Simulation summary

Ba5Sb2OS [P4/mmm]
functional: r2SCAN+rVV10
shear modulus of elasticity: 23.0 GPa
E: 57.7 GPa
negative ratio of transverse to axial strain: 0.25
crystal density: 5.00 g/cc
bulk modulus B: 39.2 GPa
universal anisotropy: 0.11

DySe [Fm-3m]
functional: r2SCAN meta-GGA
shear modulus of elasticity: 35.6 GPa
E: 94.3 GPa
negative ratio of transverse to axial strain: 0.32
crystal density: 8.52 g/cc
bulk modulus B: 89.3 GPa
universal anisotropy: 5.7

Hf4SnC3 [No. 194]
functional: r2SCAN meta-GGA
shear modulus of elasticity: 132 GPa
E: 320 GPa
negative ratio of transverse to axial strain: 0.21
crystal density: 12.1 g/cc
bulk modulus B: 183 GPa
universal anisotropy: 0.02

Pd8InAl2 [No. 12]
functional: r2SCAN meta-GGA
shear modulus of elasticity: 47.0 GPa
E: 129 GPa
negative ratio of transverse to axial strain: 0.37
crystal density: 10.2 g/cc
bulk modulus B: 163 GPa
universal anisotropy: 1.1

Mg2IrZn [No. 63]
functional: r2SCAN meta-GGA
shear modulus of elasticity: 48.4 GPa
E: 124 GPa
negative ratio of transverse to axial strain: 0.28
crystal density: 7.69 g/cc
bulk modulus B: 92.6 GPa
universal anisotropy: 0.42

Ni2Zn2Ge [No. 164]
functional: r2SCAN meta-GGA
shear modulus of elasticity: 61.5 GPa
E: 161 GPa
negative ratio of transverse to axial strain: 0.31
crystal density: 7.92 g/cc
bulk modulus B: 138 GPa
universal anisotropy: 0.26

La2Ru2Si2C [No. 12]
functional: r2SCAN meta-GGA
shear modulus of elasticity: 52.2 GPa
E: 135 GPa
negative ratio of transverse to axial strain: 0.29
crystal density: 6.76 g/cc
bulk modulus B: 102 GPa
universal anisotropy: 1.5

LaPd4As3 [No. 123]
functional: r2SCAN meta-GGA
shear modulus of elasticity: 31.7 GPa
E: 87.4 GPa
negative ratio of transverse to axial strain: 0.38
crystal density: 8.82 g/cc
bulk modulus B: 120 GPa
universal anisotropy: 0.40